1. a-SiO₂ with an OH site density of 4.1 sites/nm², reaction Ru(chd)(CO)3 → Ru(chd)(CO)2* + CO (Ru(chd)(CO)3 = tricarbonyl(1,3-cyclohexadiene)ruthenium) at a full inhibitor layer of butylphosphonic acid (bound by BuPO3H2 + OH* → PC4H10O3* + H2O; 3.4 per nm²), 1.45 nm² cell, gas at 10 Pa: transition-state theory on ωB97M-V//r²SCAN+rVV10 (remark: not checked against measurements; from a constrained structure, not a true saddle; one patch of a glass that a learned potential made; the final products' energy is unknown; the slab has a lower form; with estimated vibrations) log10 of the net rate per site in s⁻¹, ignoring competing reactions (150 °C) -40.4, log10 of the net rate per site in s⁻¹, ignoring competing reactions (250 °C) -32.8, log10 of the net rate per site in s⁻¹, ignoring competing reactions (350 °C) -27.5